Relaxed structures from a DFT study of Ge at the Σ5 (001) twist grain boundary in fcc Ir

They can include metastable forms and reference structures, such as a clean host or a free molecule. Learned potentials proposed many of the starting structures, and made any amorphous part.

A slab (Ir140), relaxed in r2SCAN with the first 20 atoms held:
140
Lattice="6.0794 6.0794 0 -6.0794 6.0794 0 0 0 38.07" pbc="T T F"
Ir -0.622 1.843 17.868
Ir -3.026 3.053 17.868
Ir 3.053 3.053 17.868
Ir 0.588 4.247 17.868
Ir -1.816 5.457 17.868
Ir 4.263 5.458 17.868
Ir -0.622 7.922 17.868
Ir 0.588 10.327 17.868
Ir -4.258 6.689 18.172
Ir 1.821 6.69 18.172
Ir -1.219 3.65 19.899
Ir -1.219 9.73 19.899
Ir 0.013 1.208 20.204
Ir 2.418 2.418 20.204
Ir -4.856 4.882 20.204
Ir 1.223 4.883 20.204
Ir -2.451 6.092 20.204
Ir 3.628 6.093 20.204
Ir 0.013 7.287 20.204
Ir 2.418 8.497 20.204
Ir -0.66 1.841 6.52
Ir -3.06 3.066 6.522
Ir 3.05 3.097 6.517
Ir 0.621 4.234 6.522
Ir -1.779 5.459 6.52
Ir 4.277 5.496 6.52
Ir 1.82 6.69 6.525
Ir -0.636 7.884 6.52
Ir 0.591 10.282 6.517
Ir 1.232 2.393 8.282
Ir -1.219 3.65 8.336
Ir -3.67 4.908 8.282
Ir 2.43 4.861 8.338
Ir -6.039 6.097 8.28
Ir -0.008 6.084 8.34
Ir -2.479 7.282 8.28
Ir 3.649 7.296 8.34
Ir 1.211 8.518 8.338
Ir -1.219 9.729 8.331
Ir -0.601 1.827 10.248
Ir -1.838 5.473 10.248
Ir -4.259 6.69 10.235
Ir 1.82 6.69 10.248
Ir -3.042 9.112 10.248
Ir 0.604 10.347 10.248
Ir -3.044 3.043 10.255
Ir 0.605 4.257 10.255
Ir 4.255 5.473 10.257
Ir -0.614 7.906 10.257
Ir 1.208 2.432 12.181
Ir -1.219 3.65 12.171
Ir -3.647 4.868 12.181
Ir 2.448 4.869 12.176
Ir 0.001 6.062 12.175
Ir -2.438 7.302 12.18
Ir 3.64 7.318 12.175
Ir 1.193 8.51 12.176
Ir -1.219 9.729 12.171
Ir -0.001 12.157 12.18
Ir -0.614 1.819 14.096
Ir 3.029 3.046 14.097
Ir 0.62 4.254 14.097
Ir -1.825 5.481 14.096
Ir 4.255 5.487 14.097
Ir -4.259 6.69 14.102
Ir 1.821 6.69 14.098
Ir -0.614 7.892 14.097
Ir 3.021 9.125 14.096
Ir 0.612 10.333 14.097
Ir 1.214 2.424 16.035
Ir -1.219 3.65 15.998
Ir -3.652 4.876 16.035
Ir 2.429 4.878 16.035
Ir -6.072 6.083 16.036
Ir 0.009 6.081 16.034
Ir -2.446 7.297 16.036
Ir 3.633 7.299 16.034
Ir 1.212 8.502 16.035
Ir -1.219 9.73 15.999
Ir -1.825 1.84 22.034
Ir 0.595 3.042 22.037
Ir -3.034 4.26 22.036
Ir 3.047 4.257 22.034
Ir -0.612 5.462 22.034
Ir -1.826 7.916 22.035
Ir 0.595 9.121 22.038
Ir -0.615 11.542 22.035
Ir -4.26 6.69 22.075
Ir 1.823 6.689 22.077
Ir -0.014 1.215 23.974
Ir 2.426 2.444 23.974
Ir -1.22 3.65 23.969
Ir 1.215 4.856 23.974
Ir -2.425 6.084 23.981
Ir 3.655 6.084 23.982
Ir -0.014 7.294 23.974
Ir 2.426 8.523 23.974
Ir -1.22 9.73 23.97
Ir 1.215 10.935 23.974
Ir 0.603 3.035 25.891
Ir -3.043 4.267 25.89
Ir 3.04 4.264 25.893
Ir -0.605 5.475 25.893
Ir 5.473 5.472 25.891
Ir -4.259 6.687 25.901
Ir 1.823 6.69 25.899
Ir -1.834 7.905 25.891
Ir 4.242 7.908 25.893
Ir 0.603 9.114 25.89
Ir 0.015 1.209 27.81
Ir 2.438 2.453 27.81
Ir -1.229 3.632 27.805
Ir 1.193 4.873 27.809
Ir -2.435 6.081 27.83
Ir 3.644 6.082 27.83
Ir -0.004 7.305 27.826
Ir 2.421 8.515 27.825
Ir -1.212 9.729 27.819
Ir 1.212 10.937 27.826
Ir 0.603 3.043 29.728
Ir -3.042 4.251 29.759
Ir 3.044 4.255 29.754
Ir -0.612 5.48 29.754
Ir 5.471 5.475 29.76
Ir -4.26 6.683 29.756
Ir 1.815 6.687 29.76
Ir -1.827 7.911 29.758
Ir 4.247 7.907 29.756
Ir 0.604 9.124 29.757
Ir 0.015 1.228 31.565
Ir 2.416 2.451 31.565
Ir -1.208 3.632 31.567
Ir 1.195 4.855 31.563
Ir -2.435 6.082 31.567
Ir 3.643 6.082 31.57
Ir 2.468 8.488 31.646
Ir -4.838 4.907 31.651
Ir -0.03 7.255 31.65
Ir -1.263 9.754 31.65
Ir 0.601 9.123 33.225

A slab (GeIr139), relaxed in r2SCAN with the first 20 atoms held:
140
Lattice="6.0794 6.0794 0 -6.0794 6.0794 0 0 0 38.07" pbc="T T F"
Ir -0.622 1.843 17.868
Ir -3.026 3.053 17.868
Ir 3.053 3.053 17.868
Ir 0.588 4.247 17.868
Ir -1.816 5.457 17.868
Ir 4.263 5.458 17.868
Ir -0.622 7.922 17.868
Ir 0.588 10.327 17.868
Ir -4.258 6.689 18.172
Ir 1.821 6.69 18.172
Ir -1.219 3.65 19.899
Ir -1.219 9.73 19.899
Ir 0.013 1.208 20.204
Ir 2.418 2.418 20.204
Ir -4.856 4.882 20.204
Ir 1.223 4.883 20.204
Ir -2.451 6.092 20.204
Ir 3.628 6.093 20.204
Ir 0.013 7.287 20.204
Ir 2.418 8.497 20.204
Ge -4.26 6.691 6.243
Ir -0.61 1.822 6.49
Ir -3.044 3.045 6.501
Ir 3.033 3.048 6.49
Ir 0.607 4.255 6.5
Ir -1.826 5.477 6.49
Ir 4.255 5.477 6.5
Ir 1.821 6.689 6.511
Ir -0.613 7.902 6.5
Ir 0.609 10.33 6.49
Ir 0.008 0.008 8.32
Ir 1.219 2.423 8.322
Ir -1.219 3.65 8.314
Ir -3.656 4.876 8.322
Ir 2.432 4.858 8.319
Ir -0.011 6.079 8.317
Ir -2.445 7.292 8.319
Ir 3.653 7.3 8.316
Ir 1.21 8.521 8.319
Ir -1.219 9.729 8.312
Ir 3.037 3.039 10.25
Ir 1.821 6.689 10.245
Ir 0.604 10.34 10.25
Ir -0.609 1.826 10.251
Ir 0.602 4.264 10.25
Ir -1.829 5.474 10.251
Ir 4.248 5.472 10.252
Ir -4.258 6.689 10.253
Ir -0.606 7.907 10.252
Ir 3.04 9.115 10.251
Ir 1.207 2.435 12.177
Ir -1.219 3.65 12.177
Ir -3.644 4.865 12.177
Ir 2.445 4.872 12.174
Ir 0.004 6.064 12.175
Ir 6.075 6.076 12.177
Ir -2.434 7.303 12.177
Ir 3.637 7.316 12.175
Ir 1.197 8.508 12.174
Ir -1.219 9.729 12.176
Ir -0.614 1.817 14.095
Ir 3.027 3.045 14.095
Ir 0.619 4.255 14.098
Ir -1.824 5.483 14.095
Ir 4.255 5.485 14.096
Ir -4.259 6.69 14.101
Ir 1.821 6.69 14.101
Ir -0.613 7.894 14.096
Ir 3.023 9.124 14.098
Ir 0.615 10.334 14.095
Ir 1.214 2.424 16.035
Ir -1.219 3.65 15.997
Ir -3.652 4.876 16.035
Ir 2.427 4.877 16.035
Ir -6.073 6.083 16.035
Ir 0.009 6.083 16.035
Ir -2.445 7.297 16.035
Ir 3.633 7.297 16.035
Ir 1.214 8.502 16.035
Ir -1.219 9.73 15.999
Ir -1.825 1.838 22.036
Ir 0.595 3.042 22.036
Ir -3.033 4.258 22.036
Ir 3.046 4.258 22.037
Ir -0.613 5.462 22.036
Ir -1.826 7.917 22.036
Ir 0.594 9.122 22.037
Ir -0.613 11.542 22.036
Ir -4.259 6.69 22.077
Ir 1.82 6.69 22.078
Ir -0.014 1.216 23.977
Ir 2.426 2.444 23.976
Ir -1.219 3.65 23.972
Ir 1.215 4.856 23.976
Ir -2.425 6.085 23.977
Ir 3.655 6.085 23.977
Ir -0.014 7.295 23.977
Ir 2.426 8.524 23.976
Ir -1.219 9.73 23.972
Ir 1.215 10.935 23.976
Ir 0.603 3.035 25.892
Ir -3.042 4.265 25.892
Ir 3.037 4.265 25.892
Ir -0.604 5.473 25.892
Ir -4.259 6.69 25.9
Ir 1.82 6.69 25.9
Ir -1.835 7.907 25.892
Ir 4.245 7.907 25.892
Ir 0.603 9.114 25.892
Ir -0.604 11.552 25.892
Ir -0.004 1.218 27.822
Ir 2.429 2.434 27.822
Ir -1.219 3.65 27.816
Ir 1.212 4.866 27.822
Ir -2.435 6.082 27.822
Ir 3.644 6.082 27.822
Ir -0.004 7.298 27.822
Ir 2.429 8.514 27.822
Ir -1.22 9.729 27.816
Ir 1.212 10.945 27.822
Ir -1.825 1.826 29.761
Ir 0.604 3.044 29.761
Ir -3.043 4.256 29.761
Ir 3.037 4.256 29.761
Ir -0.614 5.474 29.761
Ir 5.466 5.474 29.761
Ir -4.259 6.69 29.763
Ir 1.82 6.69 29.763
Ir -1.825 7.906 29.761
Ir 0.603 9.123 29.761
Ir -0.003 1.218 31.578
Ir 2.427 2.434 31.577
Ir -1.22 3.65 31.579
Ir -4.867 4.866 31.577
Ir 1.213 4.866 31.577
Ir -2.436 6.082 31.578
Ir 3.643 6.082 31.578
Ir -0.003 7.297 31.578
Ir 2.427 8.514 31.577
Ir -1.22 9.729 31.579
